r2SCAN+U gives trigonal NaCaNpBr₆ in P3̄1c a heat of formation of -2.0 eV/atom.

DFT-r2SCAN gives monoclinic Cu₂ZnGeTe₂S₂ in C2 an average electron effective mass of 0.19 m_0.

DFT-HSE06 gives tetragonal CuHgF₄ in I4/mcm a calculated minimum direct band gap of 3.86 eV and a calculated SOC-corrected band gap of 3.77 eV.

DFT-r2SCAN predicts that hexagonal ordered BaMgGe₀.₅Si₀.₅ in P6̄m2 has a r2SCAN band gap without spin-orbit coupling of 0.15 eV.

DFT-r2SCAN gives rhombohedral Mg₄Pd₂CuAg in R3̄m a zz component of the Pd electric-field-gradient tensor in its principal axis system of -0.08 ×10²¹ V/m², an EFG asymmetry (Pd) of 0.00, a modulus of the palladium nuclear quadrupole coupling e²Qq/h of 1.32 MHz, a highest pure quadrupole resonance frequency of palladium of 0.397 MHz, a zz component of the Cu electric-field-gradient tensor in its principal axis system of 0.07 ×10²¹ V/m² and an EFG asymmetry (Cu) of 0.00.

DFT-r2SCAN predicts that tetragonal La₃Ag₂In in P4/mmm has a lightness (L*) of 79, a CIE 1976 a* coordinate of -3, a CIE 1976 b* coordinate of 4 and a chroma C* of 5.

DFT-HSE06 predicts that monoclinic arsenic nitride in C2/m has a calculated minimum direct band gap of 2.82 eV, a calculated SOC-corrected band gap of 2.14 eV and a calculated minimum direct band gap with spin-orbit coupling of 2.77 eV.

DFT-r2SCAN gives tetragonal MgNb₂Ru₅B₂ in P4/mbm an ε_2^inter(0.5 eV) of 50, an ε_2^inter(0.75 eV) of 30, an ε_2^inter(1 eV) of 27, an ε_2^inter(1.25 eV) of 24, an ε_2^inter(1.5 eV) of 22 and an ε_2^inter(2 eV) of 31.

DFT-r2SCAN gives orthorhombic YHfGa₃ in Cmcm a product of resistivity and electron mean free path along the least favourable axis of 55.9 ×10⁻¹⁶ Ω m².

DFT-r2SCAN predicts that Hf4PdPt3 in Pm has a volume of 19 Å^3/atom.

DFT-r2SCAN gives tetragonal Zr₂CuSb₃ in P4̄m2 an ε_2^inter(3 eV) of 15 and an ε_2^inter(5 eV) of 12.

DFT-r2SCAN gives orthorhombic YHf₂Sn in Cmcm an Y 4d orbital occupancy per atom of 1.9, a barycentre of the filled part of the Y 4d band referenced to the Fermi energy of -1.78 eV, a Hf 5d orbital occupancy per atom of 3.0, a barycentre of the filled part of the Hf 5d band referenced to the Fermi energy of -1.61 eV, a Sn 5s orbital occupancy per atom of 1.3 and a barycentre of the filled part of the Sn 5s band referenced to the Fermi energy of -7.62 eV.

r2SCAN+rVV10 predicts that triclinic C₂₄H₃₀N₆O₆S₂ in P1̄ has an energy spacing of the two uppermost valence bands of 0.48 eV.

DFT-r2SCAN predicts that cubic Tm₆Cu₁₆Al₇ in Fm3̄m has an avg. Bader charge (Tm) of 1.44 e, an avg. Bader charge (Cu) of -1.02 e and an avg. Bader charge (Al) of 1.12 e.

DFT-r2SCAN predicts that orthorhombic rhodium diarsenide in Pnnm has a fraction of daylight transmitted by a 10-nm-thick film of 27 %, an energy width ΔE of the hyperbolic window of 0.22 eV and an average interband contribution to Im(ε) in the 800–2500 nm range of 6.4.

DFT-HSE06 gives monoclinic FeIrS₄ in P2₁/c a largest sphere-integrated S moment magnitude of 0.16 μ_B and a largest sphere-integrated Fe moment magnitude of 0.16 μ_B.

DFT-r2SCAN gives Sr2CaBiO6 in R-3 a Sr 4d PDOS at E_F (states/eV/Sr atom) of 0.070, a Ca 3d PDOS at E_F (states/eV/Ca atom) of 0.039, a Bi 6s PDOS at E_F (states/eV/Bi atom) of 0.001, a Bi 6p PDOS at E_F (states/eV/Bi atom) of 0.008 and an O 2p PDOS at E_F (states/eV/O atom) of 1.02.

DFT-r2SCAN gives tetragonal Ba₂InO₃Cl in P4/nmm an elastic stiffness constant C11 of 129 GPa, an elastic stiffness constant C12 of 72.4 GPa, an elastic stiffness constant C13 of 42.1 GPa, an elastic stiffness constant C33 of 94.9 GPa, an elastic stiffness constant C44 of 30.6 GPa and an elastic stiffness constant C66 of 60.0 GPa.

r2SCAN+rVV10 gives triclinic C₂₀H₂₆MnN₄O₁₂S₂ in P1̄ an avg. Bader charge (N) of -1.37 e, an avg. Bader charge (H) of 0.32 e, an avg. Bader charge (Mn) of 1.58 e, an avg. Bader charge (C) of 0.20 e, an avg. Bader charge (O) of -1.37 e and an avg. Bader charge (S) of 4.06 e.

DFT-r2SCAN gives C15 YFe₂ in Fd3̄m an ε_2^inter(3 eV) of 14 and an ε_2^inter(5 eV) of 6.3.

r2SCAN+rVV10 predicts that monoclinic Rb₂ZrCl₈ in C2/m has an energy spacing of the two uppermost valence bands of 0.11 eV.

DFT-r2SCAN gives monoclinic CoAuSe₄ in P2/m an elastic stiffness constant C44 of 51.4 GPa, an elastic stiffness constant C55 of 28.0 GPa, an elastic stiffness constant C66 of 38.9 GPa, an elastic stiffness constant C15 of 4.4 GPa, an elastic stiffness constant C25 of -20.1 GPa and an elastic stiffness constant C35 of -13.7 GPa.

DFT-r2SCAN gives orthorhombic VPd₅Au₆ in Cmmm a V spin moment magnitude (with SOC) of 2.17 μ_B.

DFT-r2SCAN predicts that rhombohedral LaCuF₆ in R3̄m has a density of 5.49 g cm⁻³.